Calculated properties

LiAlF₄(110) surface [No. 215], 11.7 Å film by SevenNet-0 (machine-learned potential) => surface formation energy 0.26 J m⁻²